r²SCAN predicts that the point defect Ni_Rh (8-fold site) in rhombohedral intermetallic ScRh₄Ga₃ [R3̄m] (sublattice concentration 1/16) has a lattice constant a of 4.312 Å, a lattice parameter c of 20.98 Å, an average distance from the dopant site to its 8 nearest neighbors of 2.599 Å and a relative change in mean atomic volume of -0.500 %. r²SCAN gives monoclinic ordered Bi₂S₂.₅Se₀.₅ [C2/m] (remark: doubtful) a conduction-band effective mass of 0.23 m_0. PET-OMat-S (machine-learned potential) gives rhombohedral intermetallic CaPd₄In₂Sn [R3̄m] a bulk modulus B0 of 88 GPa. PBEsol+DMFT gives tetragonal intermetallic HfPd₂In [P4/mmm] a maximum long-time d-shell magnetic moment in the paramagnetic phase of 0.019 μB, a largest instantaneous d-shell moment m_inst of 0.776 μB and a quasiparticle mass enhancement of 1.011. r²SCAN gives orthorhombic yttrium iridium platinum silicide Y₂Ir₃PtSi₄ [C222] a lattice constant a of 5.772 Å, a cell parameter along the b axis of 5.790 Å and a lattice parameter c of 9.981 Å. r²SCAN predicts that a 2D form of monoclinic zirconium rhenium selenide ZrReSe₄ [C2/m] (layer count 2) (remark: doubtful: the cells may differ in a second way, such as a distortion that only some of them made, so their differences needn't come from the stated change) has an average DOS within approximately ±0.2 eV of the Fermi level of 0.354 states/eV per atom. GGA-PBEsol predicts that the neutral point defect Hᵢ in trigonal yttrium scandium sulfide YSc₂S₃ [P3̄m1] (24-atom cell, chemical potentials of the pure elements) has a formation energy of 0.35 eV. r²SCAN gives orthorhombic Nb₃CN₂ [Immm] a lattice constant a of 3.127 Å, a cell parameter along the b axis of 4.409 Å and a lattice parameter c of 9.559 Å. r2SCAN+D3(BJ) gives triclinic As₇P [P1] a cell volume per atom of 22.9 Å³/atom. HSE06+SOC gives the neutral point defect V_H (site 2 of 4) in triclinic H₄MnPO₅F [P1̄] (supercell size: 24 atoms) a calculated highest occupied to lowest unoccupied eigenvalue gap of 2.415 eV, a total spin magnetic moment of the cell of 8.998 μB, a maximum spin magnetic moment on a single atom of 4.624 μB and a largest magnitude of the atomic orbital moment μL of 0.001 μB. AM05 predicts that Ca substituting for Sr (next to 6 P and 8 Pd) in Sr2Pd3P3 [Immm] (12.5% Ca) has an average DOS within approximately ±0.4 eV of the Fermi level of 0.384 states/eV per atom. N12 gives Sn substituting for Zr in YZr2N3 [P-3m1] (1 in 8) an average DOS within approximately ±0.4 eV of the Fermi level of 0.312 states/eV per atom. SOGGA gives the point defect Mg_Ag (site 1 of 2) in hexagonal silver indium antimonide Ag₆InSb [P6̄m2] (sublattice concentration 1/18) (remark: doubtful) a ΔE_sub of -0.40 eV. optPBE-vdW predicts that the neutral point defect V_Al (site 2 of 5) in tetragonal intermetallic Y₂CuAl₇ [P4mm] (supercell size: 30 atoms) has an average DOS within approximately ±0.4 eV of the Fermi level of 0.331 states/eV per atom. rVV10 predicts that monoclinic ordered HfTe₁.₅Se₁.₅ [Pm] has a bulk modulus B0 of 37 GPa. optB88-vdW gives the (010) facet of orthorhombic intermetallic Mg₈Au₃Sn₂ [Cmmm] (20.5-Å-thick slab) an average DOS within approximately ±0.2 eV of the Fermi level of 0.413 states/eV per atom. r²SCAN predicts that orthorhombic intermetallic La₃Zn₂Ga [Cmmm] has a formation energy of -0.43 eV per atom. r2SCAN+rVV10 predicts that triclinic lithium iron oxide LiFeO₃ [P1] (remark: not the ground state) has a maximum spin magnetic moment on a single atom of 2.345 μB. GGA-PBEsol predicts that In substituting for Mg in wolframite-type MgWO4 [P2/c] (1 in 4) has a ΔE_sub of 4.00 eV. HISS gives tetragonal gadolinium iron boride GdFe₂B₂ [I4/mmm] a calculated energy gap of 0.00 eV. PET-MAD-S 1.6 (machine-learned potential) gives the (001) surface of SrZn [Pnma] (9.3 Å film) a specific surface energy of 0.55 J m⁻². r²SCAN predicts that the point defect C_B (site 4 of 4) in triclinic tungsten chromium boride W₃CrB₄ [P1] (sublattice concentration 1/16) has an average DOS within approximately ±0.4 eV of the Fermi level of 0.416 states/eV per atom. r2SCAN+D3(BJ) gives the neutral point defect Liᵢ in trigonal ZrPt₃S₂Se₆ [P3m1] (supercell size: 36 atoms) an average DOS within approximately ±0.4 eV of the Fermi level of 0.261 states/eV per atom. GGA-PBEsol gives Pt5Al [Cmmm] an average DOS within approximately ±0.2 eV of the Fermi level of 0.792 states/eV per atom, a G_VRH of 82.58 GPa, a Hill-averaged Young's modulus of 224.3 GPa, a Poisson's ratio (Voigt–Reuss–Hill average) of 0.358, a longitudinal wave velocity of the polycrystalline aggregate of 4.452 km/s and a polycrystalline transverse sound velocity of 2.093 km/s. GGA-PBEsol predicts that the (010) facet of monoclinic ordered Mg₀.₅Zn₁.₅Rh [P2₁/m] (8.1-Å-thick slab) has an electron work function of 4.36 eV. MS-B86bl predicts that rhombohedral palladium thallium selenide Pd₃Tl₂Se₂ [R3̄m] has an average DOS within approximately ±0.4 eV of the Fermi level of 0.518 states/eV per atom. HSE06 gives the (001) surface of SrP2 [P21/c] (5.9 Å film) a CBM depth below vacuum of 3.02 eV. HSE06 gives the (100) surface of AgNiO2 [C2/m] (5.2 Å film) a net magnetic moment μ of 0.25 Bohr magnetons per atom. LDA predicts that a neutral P-on-N antisite (next to 2 Al and 2 In) in In5Al2N2P5 [Imm2] (28-atom cell) has a calculated width of the largest electronic gap close to EF of 0.201 eV and a calculated highest occupied to lowest unoccupied eigenvalue gap of 0.201 eV. PBEsol+DMFT predicts that the neutral point defect V_Ni in cubic intermetallic NiAlSn [F4̄3m] (supercell size: 24 atoms) has a maximum long-time d-shell magnetic moment in the paramagnetic phase of 0.029 μB and a largest instantaneous d-shell moment m_inst of 0.943 μB. r²SCAN gives a neutral Co-on-Ni antisite in ScCo2NiC [P4/mmm] (30-atom cell) an avg. 1NN radial relaxation around the defect (+ outward, − inward) of -0.002 Å and a largest displacement of a host atom of 0.021 Å. In experiments on NbTe2 (phase not stated), the band gap is 0 eV (metallic, no gap). LDA gives monoclinic niobium ditelluride (NbTe₂) [Cm] a calculated energy gap of 0.00 eV.